Simulation summary

Formula; Symmetry; Case; Theory; Remark; Conduction-band effective mass [m₀]
GeSiO3; R-3; atomically thin sheet, 1 layer; LDA; -; 1.30
Ga2InScO6; P-3m1; -; PBE+rVV10L; -; 0.30
Al4PSbAs2; Cm; -; LDA; doubtful; 0.13
3R-MoS2; R3m; sheet, 1 layer; non-SCC DFTB+LJ (tight binding); -; 0.61
Ge2BiSb3Te8; Pm; atomically thin sheet, 1 layer; LDA; doubtful: the gap is so narrow that the bands may be inverted; 0.09
Al3Ga2P4As; R3m; -; PBEsol; -; 0.34
P-AuBr; -; atomically thin sheet, 2 layers; rev-vdW-DF2; -; 0.74
Ge2CO2; I-4m2; atomically thin sheet, 2 layers; PBE+D3(BJ); -; 0.30